An O atom (neighbours In at 2.06 Å (which has 5 O), In at 2.17 Å (6 O), In at 2.20 Å (4 O); 2.69 Å from the defect) at an O vacancy with one H 2.8 Å away (charge -1; as H on metal; the missing O was bonded to 4 In; the metals nearest to the vacant site are In at 1.8 Å, In at 2.1 Å, In at 2.1 Å, In at 2.6 Å and In at 3.7 Å) in amorphous In2O3 was studied in HSE06 ΔSCF on r²SCAN geometries (remark: not checked against measurements; a learned potential made the glass; it may ionize in a larger cell; metals trap two of the electrons, and in HSE06 such forms are almost never as stable as charge +1; without the cell's charged background, about 0.2 eV higher per unit of positive charge), where its O 1s core-level binding energy shift relative to the O average in the defect-free film equals -0.54 eV.

An O atom (neighbours Ga at 1.87 Å (which has 3 O), Zn at 1.91 Å (4 O), Zn at 1.96 Å (4 O); 2.74 Å from the defect) at an O vacancy holding one H (charge -1; as H on metal; the missing O was bonded to 2 Ga and 1 Zn; nearest metals Zn at 1.7 Å, Ga at 1.7 Å, Ga at 2.1 Å, Zn at 3.4 Å and Ga at 3.5 Å) in amorphous Ga-Zn oxide (Ga:Zn = 1:1) was studied in HSE06 ΔSCF on r²SCAN geometries (remark: not checked against measurements; a learned potential made the glass; metals trap two of the electrons; without the cell's charged background, about 0.2 eV higher per unit of positive charge), where its O 1s core-level binding energy shift relative to the O average in the defect-free film equals -0.88 eV.

An O atom (in a molecule with no bond to the surface; bonded to 2 H; accepting an H bond from O, donating 2 H bonds to O) of intact adsorbed H2O on α-cristobalite SiO2(101) slab terminated by 2.4 Me3SiO and 2.4 OH groups per nm² of surface (θ = 0.61 nm⁻²) was studied in PBEsol ΔSCF on r²SCAN+rVV10 geometries (remark: not checked against measurements; one of several forms of this termination), where its XPS chemical shift of O 1s vs. O bonded to 2 H in H2O(g) equals -2.27 eV.

Within LAK ΔSCF on r²SCAN geometries, an O atom (bonded to 3 Hf at 1.98 to 2.45 Å; 2.7 Å from the defect's centre; 2.6 Å into the amorphous HfO2 from the electrode's outer plane) at a Ti vacancy (in the electrode's outer plane against the amorphous HfO2) in a stack of amorphous HfO2 and amorphous SiO2 between TiN(001) electrodes with 1.7 more O per nm² (remark: atoms' shifts narrowly missed their lab check; one small model of the interface; the stack has a lower, rebuilt form) is found to have an O 1s CLS vs. the same atom with the defect absent of -0.04 eV.

Within LAK ΔSCF on r²SCAN geometries, an O atom (neighbours Ga at 1.92 Å (which has 4 O), Zn at 1.99 Å (4 O), Zn at 2.00 Å (4 O), Zn at 2.01 Å (4 O)) in amorphous Ga-Zn oxide (Ga:Zn = 1:2) (defect-free, quenched sample 7) (remark: not checked against measurements; a learned potential made the glass) is found to have an O 1s core-level binding energy shift relative to the O average in the defect-free film of 0.18 eV.

Within PBEsol ΔSCF on r²SCAN+rVV10 geometries, an O atom (bonded to H and C, and to Ta of the surface) of intact adsorbed EtCOOH on bare cubic TaN(100), distorted (coverage 0.65 per nm²) (remark: not checked against measurements; the thin slab distorts; the surface is metastable, as it has a lower form; the slab is probably too thin, so it may be 0.4 eV off; at best metastable, as a reacted form is lower) is found to have a core-level O 1s binding-energy shift (relative to O bonded to H and C in gaseous EtCOOH, after adding the adsorbate-free surface's work function) of -2.87 eV.

Within HSE06 ΔSCF, an O atom (bonded to 1 Si at 1.60 Å and 1 Zr at 2.00 Å with an angle of 102°; 2.3 Å from the defect's centre; 1.4 Å into the amorphous SiO2 from the interface) at interstitial H (charge -1; 2.5 Å into the amorphous SiO2 from the interface) in a stack of ZrO2 on SiO2 (both amorphous) (remark: atoms' shifts narrowly missed their lab check; one small model of the interface; includes this model's interface dipole) is found to have a core-level shift (CLS) of O 1s from its mean binding energy inside the pristine (defect-free) amorphous ZrO2 of -0.15 eV.

An O atom (bonded to 4 In at 2.08 to 2.31 Å; 2.1 Å from the defect's centre; 3.2 Å into the amorphous In2O3 from the interface) at an O vacancy (charge +2; 1.3 Å into the amorphous In2O3 from the interface) in a stack of HfO2 on In2O3 (both amorphous) was studied in PBEsol ΔSCF on HSE06 geometries (remark: atoms' shifts narrowly missed their lab check; one small model of the interface; includes a wider rearrangement of the stack), where its core-level shift (CLS) of O 1s from its mean binding energy inside the pristine (defect-free) amorphous In2O3 equals 0.22 eV, its initial-state contribution to the O 1s core-level shift relative to the mean line position inside defect-free amorphous In2O3 equals 0.29 eV and its final-state shift ΔE_FS(O 1s) vs. the mean line inside a-In2O3 without the defect equals -0.07 eV.

An O atom (neighbours Ga at 1.84 Å (which has 4 O), Ga at 1.86 Å (5 O), Zn at 1.92 Å (3 O); 2.78 Å from the defect) at interstitial H (charge -1; as H on metal; nearest metals Zn at 1.6 Å, Zn at 1.7 Å, Ga at 2.5 Å, Zn at 2.5 Å and Ga at 3.0 Å) in amorphous phase of In-Ga-Zn-O with 2:1:3 cation stoichiometry was studied in HSE06 ΔSCF on r²SCAN geometries (remark: not checked against measurements; a learned potential made the glass; usually not the lowest form at this charge; without the cell's charged background, about 0.2 eV higher per unit of positive charge), where its O 1s core-level binding energy shift relative to the O average in the defect-free film equals 0.22 eV.

An O atom (in OH; bonded to H, and to S of the surface; accepting an H bond from S, donating an H bond to S) of reacted atomic O (turned into OH (with H from the slab, on S)) on zinc-blende ZnS(110) with as many H2S as top-layer Zn, one in three dissociated to SH and H (θ = 0.82 nm⁻²) was studied in PBEsol ΔSCF on r²SCAN+rVV10 geometries (remark: not checked against measurements; the surface is metastable, as it has a lower form; other products may be lower; less sure, as electrons probably drifted into a level that the hole pulls down), where its XPS chemical shift of O 1s vs. O bonded to 2 H in H2O(g) equals -2.33 eV.

Within r²SCAN ΔSCF, an O atom (neighbours Ga at 1.85 Å (which has 4 O), Ga at 1.87 Å (4 O), Zn at 1.94 Å (3 O); 2.62 Å from the defect) at an O vacancy (charge 0; the missing O was bonded to 2 In, 1 Ga and 1 Zn; nearest metals Zn at 1.7 Å, In at 2.1 Å, In at 2.1 Å, Ga at 2.5 Å and In at 3.3 Å) in amorphous phase of In-Ga-Zn-O with 1:2:1 cation stoichiometry (remark: not checked against measurements; a learned potential made the glass) is found to have an O 1s core-level binding energy shift relative to the O average in the defect-free film of 0.16 eV.

Within PBEsol ΔSCF on r²SCAN+rVV10 geometries, an O atom (bonded to C) of intact adsorbed CO on pristine In0.5Ga0.5As(110) (θ = 0.69 nm⁻²) (remark: not checked against measurements; the alloy is an ordered stand-in; less sure, as electrons probably drifted into a level that the hole pulls down) is found to have an O 1s binding energy minus that of O bonded to C in gaseous CO of -3.81 eV.